DFT results

| Compound | System | Method | Remark | Result |
|---|---|---|---|---|
| (100) surface of Si$_{0.5}$Ge$_{0.5}$ in the 2×1 reconstruction with one Cl at each end of every dimer | etch step (*Si)GeCl3 + *Si-Cl → *Si-*Si + GeCl4(g), where the two that stay were already bonded before the step (GeCl4 leaving, with a neighbour's Cl; once the site has reacted with 2 HCl), at the Ge that starts bonded to Cl at 2.15, Cl at 2.16, Cl at 2.16 and Si at 2.45 Å, whose 2.45 Å bond breaks, 1.22 nm² cell | HSE06-D3(BJ)//r2SCAN+rVV10 with a ωB97M-V cluster correction | r2SCAN+rVV10 missed its lab check on barriers; a higher saddle may lie on the way; includes the strain of a crowded layer; one random arrangement of the alloy; the saddle covers only part of the step | ΔE$_{overall}$ (maximum of later-state minus earlier-state energy, incl. desorption) 1.86 eV |
| HfF$_{4}$(100) slab | ligand transfer F* + In(CH3)3 → CH3* + InF(CH3)2, which hands CH3 to a top Hf atom (originally bonded to 6 F), 1.52 nm² cell | RPBE//r2SCAN+rVV10 | r2SCAN+rVV10 missed its lab check on barriers; a more strongly bound state lies off this path | max_(i<j) (E$_{j}$ − E$_{i}$) along the reaction path, including desorption 1.05 eV |
| β-ZrF4(100) | ligand transfer F* + SiCl4 → Cl* + SiFCl3, which hands Cl to a top Zr atom (originally bonded to 6 F; already with 2 Cl in place of as many F), 1.54 nm² cell | ωB97M-V//r2SCAN+rVV10 | r2SCAN+rVV10 missed its lab check on barriers; includes a rearrangement after desorption | max_(i<j) (E$_{j}$ − E$_{i}$) along the reaction path, including desorption 1.60 eV |